NaLaZr7O16 (space group R3)
functional: r²SCAN
net magnetization: 0.00 Bohr magnetons per atom

V$_{4}$FeBi$_{3}$La$_{5}$Li$_{3}$O$_{24}$ (space group P1)
functional: HSE06
remark: the magnetic order is undecided
net magnetization: 0.00 Bohr magnetons per atom

Bi$_{2}$Cu$_{2}$Nb$_{3}$ (space group I4/mmm)
functional: r²SCAN
net magnetization: 0.00 Bohr magnetons per atom

La$_{2}$SbN (space group P4/nmm)
functional: r²SCAN
net magnetization: 0.00 Bohr magnetons per atom

AgRbCsSeCl (space group Cmc2$_{1}$)
functional: optB86b-vdW
net magnetization: 0.00 Bohr magnetons per atom

Zr$_{3}$Hf$_{4}$PdO$_{16}$ (space group P1)
functional: r²SCAN
net magnetization: 0.00 Bohr magnetons per atom

TcPb$_{15}$O$_{16}$ (space group P4mm)
functional: r2SCAN+rVV10
remark: the magnetic order is undecided
net magnetization: 0.09 Bohr magnetons per atom

BaSrMgMoO6 (space group F-43m)
functional: r²SCAN
net magnetization: 0.00 Bohr magnetons per atom

Ta$_{3}$Ca$_{2}$C$_{5}$ (space group P2/m)
functional: r²SCAN
net magnetization: 0.00 Bohr magnetons per atom

Cu$_{7}$V$_{10}$Mg (space group C2/m)
functional: r²SCAN
net magnetization: 0.01 Bohr magnetons per atom

CuTiH (space group P4/nmm)
functional: r2SCAN+rVV10
net magnetization: 0.00 Bohr magnetons per atom

Ge$_{2}$SeS (space group P2$_{1}$/m)
functional: optB86b-vdW
net magnetization: 0.00 Bohr magnetons per atom

Ba4CeMn3(PO4)8 (space group C2/m)
functional: HSE06
remark: the magnetic order is undecided
net magnetization: 0.06 Bohr magnetons per atom

Ga$_{5}$Li$_{6}$N$_{7}$ (space group R3m)
functional: r²SCAN
net magnetization: 0.00 Bohr magnetons per atom

KLiWO$_{4}$ (lithium potassium tungstate) (space group Cc)
functional: r²SCAN
net magnetization: 0.00 Bohr magnetons per atom

TiHf$_{3}$ (space group P$\bar{6}$m2)
functional: r²SCAN
net magnetization: 0.00 Bohr magnetons per atom

BiHf15Ti7IrO48 (space group Cmm2)
functional: r2SCANh
net magnetization: 0.00 Bohr magnetons per atom

CdS$_{2}$ (space group Pnnm)
functional: r2SCAN+rVV10
net magnetization: 0.00 Bohr magnetons per atom

LiHfPtAl (space group F-43m)
functional: r²SCAN
net magnetization: 0.00 Bohr magnetons per atom

Cs$_{3}$FeMo$_{2}$S$_{6}$O$_{24}$ (space group P$\bar{3}$)
functional: r2SCAN+U
remark: the magnetic order is undecided
net magnetization: 0.03 Bohr magnetons per atom

Ho2Si2O7 (space group P21/c)
functional: r²SCAN
remark: 4f moments left out
net magnetization: 0.00 Bohr magnetons per atom

AlZn$_{2}$CuP$_{8}$ (space group P2$_{1}$/c)
functional: r2SCAN+rVV10
net magnetization: 0.00 Bohr magnetons per atom

NiV$_{3}$O (space group Cmcm)
functional: r²SCAN
net magnetization: 0.00 Bohr magnetons per atom

Tb$_{2}$BaSe$_{4}$ (space group Pnma)
functional: r²SCAN
remark: 4f moments left out
net magnetization: 0.00 Bohr magnetons per atom